First-principles data

Formula, Method, Result
Ta((CH3)3CN)(N(CH3)2)2 adsorbed on Al-terminated Al3Ta(110), rev-vdW-DF2, "shortest adsorbate-surface Ta-Ta bond length 2.84 Å; d(Ta_ads–Al_surf), shortest 2.86 Å; d(N_ads–Al_surf), shortest 1.97 Å; longest intra-adsorbate C-C bond length 1.54 Å; largest Ta-N bond length inside the adsorbate 2.19 Å; largest C-N bond length inside the adsorbate 1.48 Å"
Ta(HN(CH3)2)(N(CH3)2)4(NH) adsorbed on N-terminated ε-TaN(10-11), rev-vdW-DF2, "shortest adsorbate-surface Ta-Ta bond length 3.54 Å; d(C_ads–Ta_surf), shortest 2.78 Å; d(N_ads–Ta_surf), shortest 2.19 Å; largest Ta-N bond length inside the adsorbate 2.50 Å; largest C-N bond length inside the adsorbate 1.48 Å"